An O atom (bonded to 3 In and 1 Zn at 1.95 to 2.21 Å) in a-In–Ga–Zn–O with cation ratio In:Ga:Zn = 5:1:3 (defect-free, quenched sample 1) was studied in LAK on r2SCAN geometries (remark: such values missed their lab check; a learned potential made the glass; the sign means little, as η is near 1), where its C_Q (e²qQ/h) of ¹⁷O equals 1.76 MHz.
Within r2SCAN, an O atom (neighbours Ga at 1.88 Å (which has 4 O), Ga at 2.00 Å (5 O), In at 2.18 Å (5 O), In at 2.28 Å (5 O); 2.24 Å from the defect) at an O vacancy (charge 0; the missing O was bonded to 3 In; nearest metals In at 1.7 Å, In at 2.1 Å, In at 2.4 Å, Ga at 2.9 Å and Ga at 3.5 Å) in InGaZnO$_{4}$ (amorphous, quench rate = 3 K/ps) (remark: such values missed their lab check; a learned potential made the glass) is found to have a C_Q (e²qQ/h) of ¹⁷O of -2.69 MHz and an asymmetry parameter η of the electric field gradient tensor of 0.34.
Within HSE06 on r2SCAN geometries, an O atom (bonded to 1 In, 1 Ga and 1 Zn at 1.84 to 2.13 Å) in a-In–Ga–Zn–O with cation ratio In:Ga:Zn = 1:3:2 (defect-free, quenched sample 1) (remark: such values missed their lab check; a learned potential made the glass) is found to have a C_Q (e²qQ/h) of ¹⁷O of 3.56 MHz.
Within LAK on r2SCAN geometries, an O atom (bonded to 2 In and 2 Zn; 2.85 Å from the defect) at an O vacancy holding one H (charge -1; as H on metal; the missing O was bonded to 3 In and 1 Zn; nearest metals Ga at 1.7 Å, In at 1.7 Å, In at 2.5 Å, In at 2.9 Å and Zn at 3.2 Å) in a-In–Ga–Zn–O with cation ratio In:Ga:Zn = 4:1:1 (remark: such values missed their lab check; a learned potential made the glass; metals trap two of the electrons, and in HSE06 such forms are almost never as stable as charge +1) is found to have a C_Q (e²qQ/h) of ¹⁷O of 1.79 MHz.
Within r2SCAN, an O atom (bonded to 2 In and 1 Zn; 2.89 Å from the defect) at an O vacancy (charge +2; the missing O was bonded to 3 In and 1 Zn; nearest metals In at 2.1 Å, Zn at 2.5 Å, In at 2.6 Å, In at 2.6 Å and In at 3.5 Å) in In-Zn-O in the amorphous phase (In:Zn at. ratio 1:1) (remark: such values missed their lab check; a learned potential made the glass; includes a lasting rearrangement of the glass) is found to have a C_Q (e²qQ/h) of ¹⁷O of 5.80 MHz and an asymmetry parameter η of the electric field gradient tensor of 0.44.
Within LAK on r2SCAN geometries, an O atom (bonded to 2 Ga and 1 Zn; 2.99 Å from the defect) at an O vacancy holding one H (charge -1; as H on metal; the missing O was bonded to 2 In and 2 Zn; nearest metals Zn at 2.0 Å, In at 2.3 Å, In at 2.4 Å, Ga at 2.5 Å and Zn at 2.6 Å) in a-In–Ga–Zn–O with cation ratio In:Ga:Zn = 3:1:1 (remark: such values missed their lab check; a learned potential made the glass; it may ionize in a larger cell; metals trap two of the electrons, and in HSE06 such forms are almost never as stable as charge +1) is found to have a C_Q (e²qQ/h) of ¹⁷O of 5.36 MHz.
Within LAK on r2SCAN geometries, an O atom (bonded to 1 In, 1 Ga and 1 Zn at 1.78 to 2.13 Å) in a-In–Ga–Zn–O with cation ratio In:Ga:Zn = 1:1:2 (defect-free, quenched sample 1) (remark: such values missed their lab check; a learned potential made the glass; the sign means little, as η is near 1) is found to have a C_Q (e²qQ/h) of ¹⁷O of -3.57 MHz.
An O atom (bonded to 2 In, 1 Ga and 1 Zn; 2.94 Å from the defect) at an O vacancy (charge 0; the missing O was bonded to 1 In, 1 Ga and 1 Zn; nearest metals Ga at 1.4 Å, In at 1.8 Å, Zn at 2.0 Å, In at 3.6 Å and In at 3.8 Å) in a-In–Ga–Zn–O with cation ratio In:Ga:Zn = 2:1:1 was studied in r2SCAN (remark: such values missed their lab check; a learned potential made the glass), where its C_Q (e²qQ/h) of ¹⁷O equals 0.94 MHz and its asymmetry parameter η of the electric field gradient tensor equals 0.83.